1. hexagonal La2O3 (P-3m1), Fe on La's site, charge +3, spin 2, about C1 symmetry, nucleus: Fe with 4 O at 1.70 to 1.73 Å, part of the defect and with the most spin: r2SCAN on HSE06 geometries (remark: this charge is never the stable one; a lower, rearranged state exists) net unpaired spin inside the atomic Voronoi polyhedron 2.330 electrons
2. 4H-silicon carbide (P63mc), Ir in an interstitial position (Ir_i), 4H polytype, charge +2, spin 1/2, about Cs symmetry, nucleus: Si with 4 C at 1.76 to 2.04 Å and 1 Ir at 2.18 Å, 2.18 Å from the atom with the most spin: DD-PBE0 on HSE06 geometries (remark: this charge is never the stable one; sensitive to the k-mesh) net unpaired spin inside the atomic Voronoi polyhedron 0.033 electrons
3. HfZrO4 (Pc), N on O's site next to N on O's site, polar orthorhombic phase, Hf and Zr in alternate (001) planes, charge +1, spin 1/2, on the O site with 1 Hf and 2 Zr at a mean 2.11 Å and the O site with 1 Hf and 2 Zr at a mean 2.11 Å, about C1 symmetry, nucleus: Hf with 6 O at 2.05 to 2.23 Å and 2 N at 2.16 to 2.90 Å, 2.16 Å from the atom with the most spin: r2SCAN on HSE06 geometries net unpaired spin inside the atomic Voronoi polyhedron 0.002 electrons
4. baddeleyite-type hafnium oxide, Zr-for-Hf substitution next to N in an interstitial position (Zr_Hf–N_i), charge 0, spin 1/2, about C1 symmetry, nucleus: Hf with 7 O at 2.09 to 2.29 Å and 1 N at 2.18 Å, 2.18 Å from the atom with the most spin: HSE06 (remark: this charge is never the stable one) net unpaired spin inside the atomic Voronoi polyhedron -0.003 electrons, integrated d spin density inside the atomic PAW sphere -0.005 electrons
5. monoclinic zirconia, F-for-O substitution next to a Hf-for-Zr substitution (FO–HfZr), charge 0, spin 1/2, on the O site with 3 Zr at a mean 2.09 Å, about C1 symmetry, nucleus: Zr with 7 O at 2.09 to 2.28 Å, 3.37 Å from the atom with the most spin: DD-PBE0 on HSE06 geometries net unpaired spin inside the atomic Voronoi polyhedron 0.118 electrons
6. diamond cubic silicon (Fd-3m), substitutional S next to H in an interstitial position (S_Si–H_i), charge 0, spin 1/2, about C3v symmetry, nucleus: Si with 4 Si at 2.35 to 2.37 Å, 3.81 Å from the atom with the most spin, mean of 6 alike: r2SCAN on HSE06 geometries (remark: the cell is far too small for this state) net unpaired spin inside the atomic Voronoi polyhedron 0.015 electrons
7. zinc-blende gallium phosphide (F-43m), Ge-for-P substitution (GeP), charge 0, spin 1/2, about C1 symmetry, nucleus: P with 4 Ga at 2.36 to 2.38 Å, 3.89 Å from the atom with the most spin: HSE06 (remark: sensitive to the k-mesh) net unpaired spin inside the atomic Voronoi polyhedron 0.056 electrons, PAW-sphere s spin population of the atom 0.002 electrons, N_p↑ − N_p↓ in the atom's PAW sphere 0.033 electrons, integrated d spin density inside the atomic PAW sphere 0.001 electrons
8. diamond-cubic Ge (Fd-3m), As on Ge's site next to a vacancy of Ge, at the measured lattice, charge 0, spin 1/2, about Cs symmetry, nucleus: Ge with 4 Ge at 2.45 to 2.46 Å, 4.18 Å from the atom with the most spin: r2SCAN on HSE06 geometries (remark: probably depends on the cell's size; sensitive to the k-mesh) net unpaired spin inside the atomic Voronoi polyhedron 0.032 electrons
9. α-gallium nitride, Pt in an interstitial position (Pt_i), charge +3, spin 1/2, about C1 symmetry, nucleus: N with 4 Ga at 1.96 to 2.03 Å and 1 Pt at 2.39 Å, 2.39 Å from the atom with the most spin: r2SCAN on HSE06 geometries (remark: this charge is never the stable one) net unpaired spin inside the atomic Voronoi polyhedron 0.219 electrons
10. zinc-blende gallium arsenide, Ti in an interstitial position (Ti_i), charge +2, spin 1, about C3v symmetry, nucleus: Ga with 4 As at 2.38 to 2.56 Å and 1 Ti at 2.66 Å, 2.66 Å from the atom with the most spin, mean of 3 alike: HSE06 net unpaired spin inside the atomic Voronoi polyhedron 0.021 electrons, PAW-sphere s spin population of the atom -0.005 electrons, N_p↑ − N_p↓ in the atom's PAW sphere -0.003 electrons, integrated d spin density inside the atomic PAW sphere 0.018 electrons
11. cassiterite (tin dioxide), Ni-for-Sn substitution (NiSn), charge +1, spin 1/2, about C2v symmetry, nucleus: Sn with 6 O at 2.05 to 2.11 Å, 4.13 Å from the atom with the most spin, mean of 4 alike: DD-PBE0 on HSE06 geometries net unpaired spin inside the atomic Voronoi polyhedron 0.000 electrons
12. α-Al2O3 (R-3c), Y on Al's site next to Y on Al's site, charge -1, spin 1/2, about C1 symmetry, nucleus: Y with 7 O at 2.08 to 3.05 Å, part of the defect and with the most spin: DD-PBE0 on HSE06 geometries net unpaired spin inside the atomic Voronoi polyhedron 0.298 electrons